DFT results

BEEF-vdW on rev-vdW-DF2 geometries predicts that an ordered monolayer of the carboxylic acid C7HF5O2 (R-COOH → RCOO* + ½ H2, R = pentafluorophenyl) on bare Pt(111) (remark: not checked against measurements; a small difference, which magnifies errors) has an energy change per molecule added on taking the packing density from 3.00 to 3.75 per nm² (negative if energy is released) of -1.5 eV and an energy change per molecule added on taking the packing density from 3.75 to 4.28 per nm² (negative if energy is released) of 0.1 eV. BEEF-vdW on rev-vdW-DF2 geometries predicts that an ordered monolayer of the sulfonic acid C6H6O3S (R-SO3H → RSO3* + ½ H2, R = phenyl) on bare Ta(110) substrate (remark: not checked against measurements; a small difference, which magnifies errors; at one density or more, a ring has leant over, and binds through its carbons) has an energy change per molecule added on taking the packing density from 3.72 to 4.35 per nm² (negative if energy is released) of -0.8 eV.